DFT results

compound  system  functional  remark  result
the reaction CH3OH* → CH2OH* + H* on Ru(0001) precovered with 11.8 F per nm²  1.02 nm² cell  harmonic transition-state theory on RPBE//rev-vdW-DF2  the barrier may be too high, as the path starts above the reactants' lowest state  log10 k_fwd (s⁻¹) at 200 °C -4.1; log10 k_fwd (s⁻¹) at 300 °C -1.3; log10 k_fwd (s⁻¹) at 400 °C 0.8
*CH2CHCCH → *CH2CHCC + *H on Ni2Al3(10-11) (Al-terminated)  -  harmonic transition-state theory on r2SCAN+rVV10//rev-vdW-DF2  the same calculation in rev-vdW-DF2 missed its lab check on barriers  log10 k_fwd (s⁻¹) at 200 °C -2.2; log10 k_fwd (s⁻¹) at 300 °C 0.5; log10 k_fwd (s⁻¹) at 400 °C 2.5; log10 of the backward rate constant in site⁻¹ s⁻¹ at 300 °C and unit coverages 2.6; log10 of the reactive uptake coefficient per gas-surface collision at T = 300 °C 0.0